Relaxed structures from a DFT study of these cases:
- C on O's site with added H near the interface of amorphous Al2O3 on amorphous InGaZn4O7
- C on O's site near the interface of amorphous Al2O3 on amorphous InGaZn4O7

They can include metastable forms and reference structures, such as a clean host or a free molecule. Learned potentials proposed many of the starting structures, and made any amorphous part.

A periodic cell (Al52CGa11HIn11O154Zn44, charge -1), relaxed in r2SCAN:
274
Lattice="11 0 0 0 11 0 0 0 25.5228" pbc="T T T"
Al 3.628 1.378 0.045
Zn 3.571 4.433 0.058
Zn 0.552 1.346 0.201
O 5.536 3.945 0.183
O 8.55 7.75 0.163
Al 10.69 4.597 0.361
Zn 2.214 7.011 0.425
Zn 5.079 8.649 0.384
Ga 6.653 0.521 0.527
Zn 10.502 7.924 0.459
O 7.015 9.752 0.575
In 7.554 5.814 0.672
O 3.208 8.873 0.809
Zn 8.608 2.34 1.444
O 5.996 7.2 1.425
O 2.971 5.618 1.452
O 3.937 1.907 1.702
O 10.409 1.579 1.813
O 6.859 1.393 2.131
O 7.747 4.014 2.088
O 10.845 4.49 2.147
O 0.867 7.613 2.083
In 7.728 8.451 2.103
In 5.682 3.224 2.282
Zn 4.44 6.538 2.387
Zn 1.339 5.713 2.614
O 8.706 6.622 2.572
Zn 2.337 8.921 2.658
Zn 10.71 10.896 2.756
O 9.517 9.379 2.88
Ga 3.01 0.976 3.035
O 1.646 10.707 2.959
Zn 0.305 2.787 3.158
O 4.837 4.899 3.332
Zn 10.439 7.685 3.513
O 3.76 7.911 3.629
O 6.902 9.59 3.603
In 8.929 4.85 3.671
O 4.356 0.009 3.805
Zn 6.246 0.638 3.844
O 2.128 2.448 3.8
O 5.455 2.543 4.366
Zn 5.247 8.939 4.441
O 1.932 5.456 4.468
Ga 8.598 10.032 4.527
O 10.219 0.166 4.725
O 10.158 3.348 4.69
In 3.397 3.842 4.683
O 0.878 8.351 4.81
Zn 5.649 5.798 4.852
O 9.996 6.251 5.043
Zn 2.564 7.305 5.084
O 7.624 0.438 5.31
O 7.516 5.111 5.27
Zn 0.886 10.281 5.272
O 6.226 7.424 5.611
O 8.878 8.58 5.622
Zn 4.211 0.495 5.699
Zn 9.381 1.605 5.825
In 0.36 4.787 5.775
Ga 7.993 6.922 5.939
In 6.405 3.287 6.141
O 4.603 4.678 6.112
O 2.362 0.214 6.156
O 5.042 9.787 6.156
In 10.646 7.855 6.561
O 1.813 3.582 6.674
O 3.189 7.726 6.851
Zn 6.594 10.826 6.859
O 5.329 1.481 7.023
Zn 1.482 1.648 7.006
O 8.152 2.504 7.04
Zn 5.235 8.256 7.333
O 0.615 9.498 7.295
Zn 2.619 9.568 7.428
O 10.639 1.478 7.484
O 0.509 6.138 7.499
O 8.703 7.009 7.731
Zn 4.675 5.1 8.025
O 6.261 4.047 8.177
Zn 2.324 6.738 8.234
O 6.675 9.636 8.371
Zn 4.076 1.033 8.513
Zn 9.643 2.836 8.46
O 5.594 6.777 8.543
Zn 10.94 10.837 8.525
Zn 6.811 2.212 8.635
Ga 1.942 3.775 8.573
O 2.451 2.026 8.831
Zn 7.313 5.699 8.751
O 3.853 10.119 8.807
Zn 10.312 5.693 9.027
O 3.082 5.094 9.111
In 8.226 8.642 9.249
O 8.78 4.53 9.26
O 0.351 3.905 9.464
O 9.585 10.083 9.686
O 5.555 1.22 9.805
O 8.395 1.95 9.847
O 2.189 7.708 9.831
O 1.263 10.803 9.943
Zn 5.76 10.246 10.107
Zn 5.587 7.255 10.416
O 7.612 7.092 10.463
In 2.865 9.558 10.623
Ga 8.233 3.587 10.776
O 10.505 6.484 10.825
In 1.754 1.615 10.944
Ga 8.692 0.526 11.008
O 6.449 3.687 11.122
Ga 5.203 2.3 11.242
Zn 3.416 4.968 11.243
Ga 1.162 7.197 11.236
O 4.821 8.866 11.24
O 7.402 10.237 11.213
O 3.552 3.055 11.288
Zn 10.87 10.007 11.296
O 10.45 0.917 11.513
Zn 0.208 4.55 11.49
O 3.077 0.24 11.885
O 4.901 6.126 11.862
Zn 8.944 7.139 11.959
O 1.211 8.823 12.05
O 9.411 3.918 12.099
O 1.837 5.742 12.163
O 0.906 2.944 12.334
O 5.533 1.173 12.728
Zn 6.033 4.891 12.704
O 9.487 8.966 12.66
O 8.395 1.463 12.812
Ga 10.196 2.161 13.004
Zn 4.859 7.845 12.989
Zn 7.706 9.714 13.045
Al 3.992 0.465 13.329
O 8.206 6.387 13.565
Zn 0.066 8.61 13.717
Ga 6.931 1.909 13.815
Zn 8.409 4.486 13.844
O 3.164 7.543 13.896
Al 2.139 6.09 14.037
Zn 1.748 2.638 14.109
O 6.462 8.455 14.114
O 0.272 1.252 14.233
Zn 4.515 3.28 14.186
O 3.389 1.699 14.347
C 6.485 3.804 14.257
O 2.839 4.436 14.291
O 0.443 6.784 14.279
O 4.242 9.994 14.338
O 9.841 3.43 14.642
O 7.133 10.886 14.675
O 1.313 9.675 14.841
Al 7.691 7.353 14.944
Al 2.904 8.924 14.946
Al 5.767 9.846 15.293
Al 0.424 0.08 15.464
H 8.836 2.465 15.472
O 9.065 7.944 15.881
O 9.787 10.463 15.949
O 8.14 1.909 15.958
Al 6.025 4.748 16.034
Al 0.322 6.727 16.049
Al 8.203 0.17 16.064
Al 10.708 3.821 16.111
O 4.476 5.705 16.052
O 1.978 6.057 16.07
O 1.454 3.328 16.198
Al 3.05 4.454 16.164
O 6.969 6.384 16.223
O 4.588 3.276 16.259
O 5.33 0.2 16.611
O 10.176 5.488 16.6
O 3.256 8.467 16.604
O 6.347 8.938 16.706
O 0.938 0.626 16.981
Al 9.842 9.014 16.983
O 7.467 4.184 17.098
O 0.413 8.21 17.083
Al 4.848 1.815 17.164
O 9.957 2.951 17.382
Al 3.543 6.507 17.396
Al 1.615 2.081 17.509
Al 8.6 5.457 17.545
Al 8.039 2.603 17.687
Al 6.457 7.48 17.781
Al 1.993 8.691 17.832
O 7.758 10.994 17.782
O 3.278 1.581 17.966
O 3.107 4.741 17.962
Al 6.085 10.261 18.007
O 6.217 2.333 18.258
O 5.06 6.596 18.447
O 7.812 6.655 18.602
O 2.483 7.243 18.65
O 9.568 9.476 18.69
O 2.202 10.086 18.85
O 1.155 2.966 18.97
O 9.21 4.63 19.141
O 6.015 8.848 19.105
O 8.843 1.924 19.184
Al 10.266 3.14 19.167
Al 8.978 0.156 19.285
Al 3.318 0.39 19.268
O 5.08 0.155 19.351
Al 2.539 4.203 19.507
Al 5.766 3.123 19.753
O 3.972 3.12 20.137
O 6.476 4.717 20.082
O 1.16 5.327 20.086
Al 5.213 5.958 20.079
Al 10.043 8.527 20.088
Al 8.201 5.665 20.171
O 0.765 8.428 20.201
O 10.708 0.281 20.308
Al 2.056 6.99 20.347
O 9.37 7.024 20.496
Al 1.205 10.166 20.456
Al 5.063 8.665 20.585
O 7.774 10.823 20.587
O 3.597 5.6 20.657
O 2.471 0.436 20.829
Al 6.116 0.359 20.865
O 10.569 3.071 20.992
O 3.335 8.364 21.007
O 5.936 2.082 21.179
O 5.872 7.176 21.205
Al 0.599 4.416 21.455
Al 10.765 1.462 21.704
O 9.549 9.22 21.668
O 5.325 10.004 21.684
Al 4.286 2.644 21.873
O 8.382 5.585 22.05
O 2.204 3.792 22.067
O 1.852 6.66 22.162
Al 9.048 7.329 22.212
Al 8.421 10.504 22.258
O 0.974 10.091 22.406
Al 3.304 5.358 22.526
Al 2.369 0.338 22.622
O 9.251 1.154 22.553
O 3.984 1.165 22.802
O 4.732 4.103 22.831
Al 2.993 8.089 22.776
O 6.858 0.334 23.041
O 1.088 1.642 22.965
O 10.798 4.852 22.989
O 7.642 7.985 23.001
Al 5.991 7.241 23.088
O 4.229 6.845 23.183
O 10.451 7.521 23.303
O 7.564 3.402 23.406
Al 8.967 4.609 23.357
Al 10.634 9.334 23.404
Al 5.089 10.582 23.408
O 3.283 9.859 23.512
Al 7.911 1.684 23.573
Al 0.837 6.384 23.685
Al 1.666 3.292 23.793
O 8.985 9.968 23.925
Al 6.055 4.245 24.008
O 2.291 5.117 24.109
O 5.763 8.879 24.111
O 6.562 5.904 24.206
O 1.953 7.885 24.253
Al 7.705 8.912 24.563
O 3.057 2.775 24.759
Al 2.132 9.591 25.032
O 5.055 0.431 25.108
O 0.419 3.185 25.123
O 9.077 4.735 25.144
O 0.307 9.557 25.122
O 8.02 1.51 25.3
O 0.337 6.167 25.441
O 2.182 0.356 25.473

A periodic cell (Al52CGa11HIn11O154Zn44, charge -1), relaxed in r2SCAN:
274
Lattice="11 0 0 0 11 0 0 0 25.5228" pbc="T T T"
O 2.162 0.334 -0.002
Zn 3.552 4.413 0.042
Al 3.603 1.364 0.056
Zn 0.526 1.328 0.17
O 5.504 3.903 0.179
O 8.534 7.753 0.17
Al 10.664 4.586 0.346
Zn 2.223 6.982 0.394
Zn 10.493 7.909 0.418
Zn 5.07 8.651 0.393
Ga 6.641 0.521 0.518
O 7.001 9.752 0.585
In 7.538 5.819 0.658
O 3.198 8.856 0.809
Zn 8.607 2.333 1.44
O 2.972 5.606 1.445
O 5.998 7.201 1.439
O 3.936 1.884 1.714
O 10.411 1.571 1.817
O 6.859 1.39 2.131
O 7.734 4.009 2.069
O 10.832 4.479 2.134
O 0.872 7.602 2.068
In 7.735 8.455 2.105
In 5.668 3.206 2.276
Zn 4.441 6.522 2.376
Zn 1.336 5.7 2.584
O 8.721 6.626 2.574
Zn 2.341 8.901 2.643
Zn 10.716 10.894 2.751
O 9.527 9.373 2.912
O 1.657 10.687 3.022
Ga 3.032 0.957 3.058
Zn 0.33 2.778 3.145
O 4.834 4.879 3.325
Zn 10.459 7.678 3.477
In 8.951 4.829 3.623
O 3.781 7.905 3.622
O 6.933 9.588 3.622
Zn 6.285 0.621 3.837
O 2.143 2.439 3.801
O 4.389 10.982 3.813
O 5.434 2.512 4.388
O 1.919 5.462 4.448
Zn 5.25 8.963 4.422
Ga 8.629 10.03 4.556
O 10.254 0.173 4.731
O 10.198 3.378 4.674
In 3.393 3.847 4.692
Zn 5.679 5.799 4.819
O 0.908 8.365 4.785
O 9.956 6.301 5.043
Zn 2.582 7.288 5.062
O 7.532 5.076 5.211
Zn 0.976 10.321 5.207
O 7.641 0.434 5.326
O 6.309 7.417 5.558
Zn 4.3 0.546 5.7
O 8.891 8.646 5.745
Zn 9.427 1.593 5.826
In 0.357 4.816 5.767
Ga 8.088 6.886 5.857
O 2.439 0.261 6.117
In 6.451 3.297 6.107
O 4.627 4.698 6.091
O 5.066 9.778 6.177
In 10.723 7.92 6.531
O 1.835 3.6 6.641
O 3.235 7.705 6.82
Zn 6.636 10.805 6.881
Zn 1.525 1.661 6.987
O 8.222 2.564 6.975
O 5.411 1.479 7.072
Zn 5.265 8.184 7.241
O 0.731 9.525 7.296
Zn 2.742 9.586 7.351
O 10.698 1.455 7.501
O 0.545 6.183 7.458
O 8.738 6.909 7.675
Zn 4.686 5.108 8.002
O 6.268 4.046 8.147
Zn 2.345 6.783 8.242
Zn 9.683 2.871 8.384
Ga 1.968 3.805 8.535
O 5.645 6.782 8.499
O 6.728 9.72 8.46
Zn 4.147 1.049 8.564
Zn 6.775 2.226 8.621
Zn 0.109 10.835 8.572
Zn 7.324 5.659 8.72
O 2.524 2.07 8.817
O 3.819 10.168 8.82
Zn 10.346 5.706 8.996
In 8.277 8.525 9.008
O 3.101 5.122 9.095
O 8.81 4.535 9.222
O 0.369 3.944 9.395
O 9.599 10.01 9.532
O 8.406 1.941 9.721
O 2.192 7.759 9.828
O 5.588 1.244 9.897
O 1.248 10.915 10.13
Zn 5.838 10.28 10.217
O 7.65 7.148 10.406
Zn 5.633 7.31 10.366
Ga 8.767 0.343 10.564
In 2.897 9.589 10.647
Ga 8.288 3.559 10.714
O 10.533 6.502 10.785
In 2.041 1.701 10.964
O 6.537 3.711 11.135
Zn 3.443 5 11.237
Ga 1.171 7.232 11.238
O 4.866 8.882 11.227
O 3.701 3.101 11.332
Ga 5.354 2.296 11.393
O 7.402 10.519 11.415
Zn 0.248 4.544 11.464
Zn 10.947 10.145 11.539
O 10.165 0.889 11.599
O 4.92 6.165 11.776
O 3.33 0.279 11.858
Zn 8.975 7.159 11.901
O 9.456 3.873 12.026
O 1.838 5.751 12.141
O 1.266 8.845 12.082
O 0.961 2.901 12.247
O 9.529 8.97 12.612
H 8.07 0.928 12.719
Zn 6.106 5.01 12.659
O 5.663 1.325 12.988
Ga 10.24 2.227 13.008
Zn 4.834 7.817 12.977
Zn 7.75 9.621 13.103
O 8.391 1.651 13.277
Al 4.1 0.512 13.403
O 8.268 6.43 13.524
Zn 8.505 4.537 13.845
Zn 0.036 8.581 13.76
O 3.141 7.546 13.89
Al 2.114 6.098 14.05
Zn 1.728 2.672 14.124
O 6.406 8.339 14.098
O 0.304 1.235 14.174
Zn 4.518 3.362 14.163
O 3.378 1.75 14.328
Ga 6.957 2.219 14.298
C 6.474 4.081 14.284
O 2.831 4.461 14.285
O 0.421 6.774 14.28
O 4.241 9.989 14.342
O 10.108 3.635 14.443
O 7.212 10.626 14.72
O 1.282 9.675 14.836
Al 7.694 7.332 14.933
Al 2.883 8.935 14.942
Al 5.763 9.767 15.296
Al 0.409 0.101 15.452
O 9.061 8.011 15.819
O 7.718 1.838 15.992
O 9.784 10.54 16.006
Al 8.149 0.17 16.085
Al 10.665 3.812 16.067
Al 6.003 4.835 16.068
O 4.452 5.749 16.077
O 1.95 6.055 16.073
Al 0.288 6.709 16.056
O 1.436 3.343 16.193
O 4.585 3.287 16.241
Al 3.035 4.467 16.167
O 7.031 6.406 16.28
O 5.301 0.177 16.596
O 10.121 5.485 16.597
O 3.209 8.468 16.602
O 6.206 8.863 16.739
O 0.988 0.632 16.944
Al 9.822 9.045 16.973
Al 4.846 1.809 17.145
O 7.377 4.201 17.148
O 0.377 8.2 17.078
O 9.854 2.916 17.285
Al 3.521 6.523 17.417
Al 1.623 2.095 17.483
Al 8.542 5.458 17.542
Al 7.952 2.587 17.608
Al 6.439 7.476 17.84
Al 1.951 8.689 17.825
O 7.722 10.867 17.803
O 3.274 1.599 17.97
O 3.089 4.742 17.965
Al 6.026 10.22 17.995
O 6.16 2.306 18.293
O 5.037 6.585 18.48
O 7.792 6.646 18.654
O 2.456 7.251 18.659
O 9.569 9.446 18.701
O 2.15 10.085 18.844
O 1.099 2.967 18.93
O 8.8 1.882 19.112
Al 10.204 3.099 19.101
O 9.189 4.606 19.124
O 6.02 8.836 19.149
Al 3.274 0.385 19.249
O 5.024 0.108 19.34
Al 8.921 0.118 19.262
Al 2.504 4.195 19.496
Al 5.726 3.116 19.765
O 6.45 4.698 20.114
O 1.145 5.32 20.087
Al 5.196 5.946 20.109
Al 10.027 8.493 20.092
O 3.928 3.12 20.151
Al 8.197 5.633 20.178
O 0.748 8.416 20.221
O 10.674 0.265 20.312
Al 2.036 6.985 20.355
Al 1.169 10.16 20.449
O 9.392 6.976 20.52
Al 5.043 8.658 20.606
O 7.741 10.824 20.599
O 3.574 5.601 20.675
Al 6.072 0.342 20.818
O 2.442 0.43 20.824
O 10.527 3.049 20.957
O 3.316 8.36 21.02
O 5.883 2.053 21.184
O 5.843 7.169 21.237
Al 0.555 4.389 21.43
Al 10.729 1.453 21.688
O 9.509 9.196 21.668
O 5.305 10.009 21.696
Al 4.243 2.628 21.877
O 2.163 3.778 22.07
O 8.341 5.571 22.06
O 1.828 6.655 22.169
Al 9.021 7.314 22.219
Al 8.391 10.498 22.257
O 0.952 10.074 22.407
Al 3.271 5.348 22.526
Al 2.339 0.324 22.613
O 9.224 1.147 22.555
O 3.942 1.16 22.825
O 4.693 4.084 22.844
Al 2.967 8.082 22.781
O 1.051 1.623 22.966
O 10.768 4.834 22.976
O 7.619 7.959 23.026
O 6.842 0.314 23.09
Al 5.961 7.229 23.106
O 4.196 6.835 23.208
Al 8.942 4.589 23.349
O 10.422 7.51 23.32
O 7.537 3.387 23.412
Al 10.61 9.326 23.396
Al 5.07 10.586 23.412
O 3.258 9.853 23.524
Al 7.892 1.671 23.581
Al 0.808 6.368 23.675
Al 1.627 3.275 23.785
O 8.968 9.958 23.924
Al 6.026 4.224 24.009
O 2.26 5.103 24.113
O 5.742 8.872 24.121
O 6.52 5.886 24.226
O 1.921 7.88 24.257
Al 7.683 8.912 24.563
O 2.998 2.754 24.783
Al 2.112 9.582 25.035
O 5.033 0.423 25.122
O 0.369 3.167 25.108
O 9.053 4.736 25.136
O 0.285 9.56 25.122
O 8.021 1.504 25.308
O 0.321 6.151 25.439

A periodic cell (Al52CGa11HIn11O154Zn44, charge +5), relaxed in r2SCAN:
274
Lattice="11 0 0 0 11 0 0 0 25.5228" pbc="T T T"
Zn 3.583 4.391 0.047
Zn 0.593 1.349 0.17
O 5.549 3.928 0.184
O 8.604 7.752 0.205
Al 10.716 4.583 0.368
Zn 2.282 7.003 0.428
Zn 10.553 7.896 0.43
Zn 5.132 8.671 0.391
Ga 6.677 0.491 0.522
O 7.027 9.719 0.604
In 7.595 5.82 0.684
O 3.253 8.876 0.803
Zn 8.652 2.311 1.387
O 3.014 5.586 1.437
O 6.048 7.205 1.429
O 3.967 1.883 1.664
O 10.448 1.544 1.797
O 7.782 3.971 2.049
O 6.911 1.351 2.131
O 0.92 7.589 2.096
In 7.763 8.443 2.142
In 5.741 3.168 2.232
O 10.859 4.458 2.167
Zn 4.505 6.495 2.34
Zn 1.377 5.672 2.563
O 8.718 6.593 2.616
Zn 2.407 8.878 2.625
Zn 10.676 10.869 2.711
Ga 3.081 0.94 2.989
O 9.559 9.326 3
O 1.677 10.68 2.956
Zn 0.341 2.738 3.153
O 4.916 4.844 3.274
Zn 10.491 7.618 3.453
In 8.956 4.767 3.618
O 3.834 7.867 3.604
O 6.987 9.563 3.701
Zn 6.341 0.566 3.821
O 2.167 2.378 3.803
O 4.404 10.936 3.787
O 5.448 2.449 4.364
O 1.965 5.427 4.439
Zn 5.27 8.935 4.409
In 3.462 3.817 4.548
Ga 8.692 9.985 4.644
O 10.193 3.321 4.71
O 10.317 0.146 4.782
Zn 5.776 5.723 4.772
O 1.024 8.396 4.798
Zn 1.135 10.369 4.94
O 9.966 6.328 5.046
Zn 2.672 7.234 5.041
O 7.577 4.95 5.271
O 7.69 0.414 5.385
O 6.388 7.349 5.537
Zn 4.312 0.518 5.641
In 0.377 4.798 5.697
Ga 8.164 6.83 5.848
Zn 9.416 1.542 5.891
O 8.934 8.642 5.931
O 4.632 4.654 6.016
O 2.434 0.189 6.141
In 6.425 3.18 6.107
O 5.02 9.696 6.211
In 10.851 7.989 6.477
O 1.724 3.499 6.665
O 3.345 7.614 6.822
Zn 1.423 1.58 6.895
Zn 6.639 10.691 6.874
O 5.423 1.387 7.027
O 8.209 2.466 7.171
Zn 5.393 8.032 7.181
Zn 2.952 9.559 7.251
O 0.508 6.144 7.412
O 10.685 1.294 7.64
O 8.543 6.677 7.717
O 0.948 9.201 7.712
Zn 4.571 5.111 7.866
O 6.061 3.88 8.158
Zn 2.231 6.895 8.166
O 6.826 9.553 8.441
Zn 4.17 1.236 8.492
Ga 1.851 3.785 8.486
Zn 7.208 5.38 8.464
Zn 9.681 2.71 8.557
O 5.659 6.663 8.562
Zn 0.072 10.646 8.593
Zn 6.927 2.196 8.67
Zn 10.076 5.568 8.695
O 3.903 10.322 8.824
O 2.474 2.085 8.92
O 2.979 5.147 8.986
In 8.359 8.316 9.108
O 0.243 3.922 9.378
O 8.624 4.4 9.354
O 9.55 9.953 9.73
O 5.617 1.405 9.895
O 2.274 7.746 9.915
O 10.056 7.018 10.037
Zn 5.744 10.266 9.963
O 8.597 1.921 10.152
O 1.162 10.766 10.342
Zn 5.602 7.266 10.36
In 2.975 9.625 10.533
Ga 0.738 7.202 10.648
Ga 8.552 0.173 10.742
In 2.007 1.639 10.923
Zn 3.361 5.279 10.903
O 7.48 7.632 10.948
Ga 8.259 3.601 10.999
O 4.813 8.861 11.153
Zn 0.146 4.271 11.336
Ga 5.299 2.406 11.374
O 3.591 3.267 11.389
Zn 10.916 9.791 11.424
O 6.509 3.808 11.484
O 7.027 10.562 11.453
O 1.434 5.739 11.648
O 3.427 0.365 11.76
Zn 8.981 6.781 11.818
O 4.807 6.156 11.852
O 9.35 4.834 11.961
O 0.463 2.486 12.098
O 0.384 8.1 12.228
O 9.652 10.945 12.252
Zn 7.332 9.074 12.579
Zn 6.176 5.216 12.769
Ga 10.05 1.552 12.95
Zn 4.654 7.898 12.881
O 8.419 2.472 13.043
O 5.487 1.633 13.142
Al 1.623 6.703 13.236
Zn 3.284 3.614 13.262
Al 3.939 0.706 13.393
O 2.847 7.966 13.475
O 8.7 7.922 13.566
O 2.551 5.256 13.846
Zn 9.06 4.367 13.85
Ga 7.143 1.51 14.005
O 2.825 1.908 13.988
O 6.145 8.344 14.111
Zn 10.506 8.459 14.056
O 4.984 4.13 14.196
O 7.487 5.488 14.231
Zn 1.096 2.568 14.311
O 4.104 10.239 14.355
O 0.975 9.781 14.537
O 10.682 1.273 14.606
O 10.723 3.984 14.563
O 0.56 6.902 14.619
O 7.118 10.734 14.564
H 2.848 5.538 14.733
Al 2.64 9.186 14.745
Al 7.564 7.397 14.97
Al 5.657 9.823 15.242
C 5.262 3.899 15.392
Al 0.108 10.908 15.563
O 7.796 1.821 15.824
Al 6.835 4.994 15.863
O 9.53 10.103 15.948
Al 8.006 0.037 16.121
O 4.366 3.216 16.101
O 6.375 6.614 16.192
Al 10.8 3.877 16.283
Al 0.872 6.676 16.311
O 8.899 7.364 16.34
O 1.473 3.107 16.354
O 2.558 5.809 16.372
O 2.994 8.723 16.368
O 5.357 0.222 16.587
O 6.58 9.075 16.645
Al 2.838 4.058 16.755
O 8.142 4.395 16.79
O 0.858 0.335 17.022
O 10.745 5.494 16.977
O 0.433 8.23 17.118
Al 9.729 8.75 17.108
O 10.042 2.759 17.333
Al 4.924 1.718 17.388
Al 8.16 2.629 17.484
Al 9.031 5.76 17.638
Al 1.44 1.797 17.682
Al 6.405 7.519 17.8
Al 2.008 8.912 17.797
O 7.744 0.097 17.866
O 3.241 1.617 17.941
Al 3.455 6.248 17.923
Al 6.118 10.312 18.022
O 6.26 2.692 18.075
O 3.284 4.517 18.333
O 5.073 6.479 18.481
O 7.765 6.637 18.59
O 2.417 7.376 18.645
O 9.508 9.468 18.708
O 2.344 10.191 18.932
O 5.781 8.866 18.985
O 1.117 2.857 19.052
O 9.34 4.711 19.137
O 8.764 2.014 19.152
Al 10.239 3.127 19.218
Al 8.989 0.221 19.299
O 5.212 0.425 19.25
Al 3.406 0.543 19.411
Al 5.918 3.121 19.775
Al 2.612 4.072 19.965
O 6.578 4.715 20.127
O 1.192 5.385 20.057
Al 10.031 8.608 20.137
O 4.09 2.924 20.232
Al 8.246 5.668 20.188
Al 5.317 5.93 20.181
O 0.757 8.532 20.191
O 10.719 0.348 20.275
Al 1.933 7.103 20.381
O 9.383 7.072 20.478
Al 1.238 10.246 20.511
Al 5.007 8.663 20.585
O 7.838 10.771 20.59
O 3.71 5.508 20.7
O 2.49 0.517 20.905
Al 6.248 0.382 20.965
O 10.507 3.129 21.026
O 3.308 8.333 20.998
O 6.159 2.117 21.208
O 5.918 7.239 21.188
Al 0.503 4.529 21.432
O 5.276 10.056 21.586
Al 10.781 1.513 21.723
O 9.605 9.239 21.723
O 2.157 3.857 21.89
Al 4.532 2.576 21.959
O 8.444 5.596 22.041
O 1.858 6.674 22.154
Al 9.093 7.335 22.232
Al 8.474 10.497 22.294
O 0.98 10.159 22.429
Al 3.344 5.36 22.532
O 9.271 1.155 22.55
Al 2.394 0.378 22.696
O 4.08 1.133 22.83
O 4.776 4.091 22.847
Al 3.019 8.077 22.79
O 6.871 0.323 22.958
O 1.117 1.706 22.951
O 10.812 4.879 23.018
O 7.689 7.99 23.019
Al 6.034 7.26 23.111
O 4.271 6.84 23.158
O 10.49 7.534 23.329
O 7.585 3.417 23.414
Al 8.979 4.62 23.379
Al 10.665 9.355 23.441
Al 5.103 10.547 23.398
Al 7.919 1.695 23.549
O 3.309 9.836 23.489
Al 0.865 6.381 23.704
Al 1.669 3.312 23.754
Al 6.092 4.26 24.041
O 2.313 5.082 24.045
O 9.01 9.986 23.967
O 5.791 8.89 24.087
O 6.604 5.917 24.213
O 1.994 7.864 24.264
Al 7.759 8.899 24.595
O 3.085 2.766 24.691
Al 2.17 9.577 25.028
O 5.092 0.397 25.098
O 0.457 3.189 25.123
O 0.351 9.546 25.148
O 9.106 4.741 25.16
O 8.014 1.486 25.269
O 2.219 0.36 25.377
Al 3.671 1.376 25.513
O 0.401 6.142 25.464
